We ran HSE06 on a neutral vacancy on the Si sublattice in Sn2Ge5Si in Cm, no. 8 (32-atom cell) and found that its electronic density of states near the Fermi level (within about 0.4 eV) is 0.151 states/eV per atom.
When a sheet of Pd2Te2SeS is calculated with optPBE-vdW, the electronic density of states near the Fermi level (within about 0.4 eV) is 0.454 states/eV per atom.
When Se substituting for P (next to 3 Fe and 6 Ti) in TiFeP in P-62m (1 in 9) is calculated with LDA, the electronic density of states near the Fermi level (within about 0.4 eV) is 0.797 states/eV per atom.
We ran PBEsol on a neutral Pt vacancy in TiMn2Pt in P4/mmm (32-atom cell) and found that its electronic density of states near the Fermi level (within about 0.4 eV) is 1.220 states/eV per atom, its total spin magnetic moment of the cell is 0.000 μ_B and its largest single-site spin moment (m_max) is 2.746 μ_B.
When a substitutional Hf impurity at the Ti site in ZrTi6Sb6 in P6/mmm, no. 191 (1 in 12) is calculated with r2SCAN+SOC, the electronic density of states near the Fermi level (within about 0.4 eV) is 0.524 states/eV per atom.
We ran PBEsol on Pt2Al3 in P-3m1, no. 164 and found that its electronic density of states near the Fermi level (within about 0.4 eV) is 0.197 states/eV per atom.
When Sc8TiC6 in P1, no. 1 (close pair) is calculated with HSE06, the electronic density of states near the Fermi level (within about 0.4 eV) is 0.514 states/eV per atom.
We ran r²SCAN on a substitutional N impurity at the C site in Sn2Ge3C in P3m1, no. 156 (1 in 4) and found that its electronic density of states near the Fermi level (within about 0.4 eV) is 0.161 states/eV per atom.
When WAl5 in P6322, no. 182 is calculated with r2SCAN+SOC, the electronic density of states near the Fermi level (within about 0.4 eV) is 0.186 states/eV per atom.
When Ta substituting for W in MgWRh2 in P4/mmm (1 in 8) is calculated with PBEsol, the electronic density of states near the Fermi level (within about 0.4 eV) is 0.580 states/eV per atom.
When a neutral Ni-on-Zn antisite defect in LaNi4Zn2 in I4/mmm, no. 139 (28-atom cell) is calculated with HSE06, the electronic density of states near the Fermi level (within about 0.4 eV) is 0.421 states/eV per atom.
When a neutral Pt-on-Se antisite defect (site 2 of 2) in Pt3TeSSe4 in P3, no. 143 (27-atom cell) is calculated with r2SCAN+rVV10, the electronic density of states near the Fermi level (within about 0.4 eV) is 0.226 states/eV per atom.
We ran r²SCAN on NbPt in Pmma and found that its electronic density of states near the Fermi level (within about 0.4 eV) is 0.790 states/eV per atom.
We ran HSEsol on Au7Al3 in P63mc, no. 186 and found that its electronic density of states near the Fermi level (within about 0.4 eV) is 0.231 states/eV per atom.
We ran HSE06 on ScZr9In2 in P4/mmm, no. 123 and found that its electronic density of states near the Fermi level (within about 0.4 eV) is 0.836 states/eV per atom.
When FeCo5Ni12 in Cmmm, no. 65 is calculated with r²SCAN, the electronic density of states near the Fermi level (within about 0.4 eV) is 0.878 states/eV per atom, the spin polarization near EF is -68.11 % and the largest single-site spin moment (m_max) is 3.055 μ_B.
When a substitutional Cu impurity at the Ag site in Pd2Au5Ag in Pbam, no. 55 (1 in 4) is calculated with PBEsol, the electronic density of states near the Fermi level (within about 0.4 eV) is 0.372 states/eV per atom.
We ran rev-vdW-DF2 on a substitutional In impurity at the Ag site in Ba3Au3Ag2 in P21/m, no. 11 (1 in 8) and found that its electronic density of states near the Fermi level (within about 0.4 eV) is 0.494 states/eV per atom.
When Pt3Cu2Al2 in R3m, no. 160 is calculated with PBEsol, the electronic density of states near the Fermi level (within about 0.4 eV) is 0.456 states/eV per atom.
When Ni at a substitutional site in gold (Au) in Im-3m, no. 229 (6.25% Ni) is calculated with TPSS, the electronic density of states near the Fermi level (within about 0.4 eV) is 0.416 states/eV per atom.
We ran HSE06 on a neutral Ba interstitial in BaMgAgGa in R3m, no. 160 (32-atom cell) and found that its electronic density of states near the Fermi level (within about 0.4 eV) is 0.493 states/eV per atom.
We ran HSE06 on SrIr4Zn8 in C2/m, no. 12 and found that its electronic density of states near the Fermi level (within about 0.4 eV) is 0.288 states/eV per atom.
We ran rVV10 on a neutral vacancy on the Se sublattice (site 5 of 8) in Hf4ZrSe8Te2 in P3m1, no. 156 (45-atom cell) and found that its electronic density of states near the Fermi level (within about 0.4 eV) is 0.323 states/eV per atom.
We ran PBEsol on Ta2Ti4SnPb in C2 and found that its electronic density of states near the Fermi level (within about 0.4 eV) is 1.278 states/eV per atom and its mixing energy relative to Ti6SnPb and Ta6SnPb in the F4132 structure is 7.963 meV per atom.
We ran HISS on Nb2MoN3 in P-6m2, no. 187 and found that its electronic density of states near the Fermi level (within about 0.4 eV) is 0.315 states/eV per atom.
When a neutral Sb-on-In antisite in Ti5In2Sb in I4/mmm (32-atom cell) is calculated with r²SCAN, the electronic density of states near the Fermi level (within about 0.4 eV) is 0.749 states/eV per atom.
We ran PBEsol on a substitutional Pb impurity at the In site in Pd3Cu3In2 in Pmmm, no. 47 (1 in 8) and found that its electronic density of states near the Fermi level (within about 0.4 eV) is 0.332 states/eV per atom.
When a substitutional Br impurity at the Te site (12-fold site) in Pd20Te7 in R-3, no. 148 (1 in 14) is calculated with SCAN+rVV10, the electronic density of states near the Fermi level (within about 0.4 eV) is 0.442 states/eV per atom.
We ran r²SCAN on BaPdCuSb2 in P4/nmm, no. 129 and found that its electronic density of states near the Fermi level (within about 0.4 eV) is 0.383 states/eV per atom.
We ran PBEsol on a substitutional Ag impurity at the Ni site (site 2 of 2) in Co3Ni4 in I4/mmm, no. 139 (5% Ag) and found that its electronic density of states near the Fermi level (within about 0.4 eV) is 1.164 states/eV per atom, its spin polarization near EF is -63.18 %, its total spin magnetic moment of the cell is 36.24 μ_B and its largest single-site spin moment (m_max) is 1.734 μ_B.
When Ta2W2Se7Te in Pm is calculated with MS0, the electronic density of states near the Fermi level (within about 0.4 eV) is 0.456 states/eV per atom.
When SrCa3MgZn3 in Fmmm, no. 69 is calculated with WC, the electronic density of states near the Fermi level (within about 0.4 eV) is 0.745 states/eV per atom.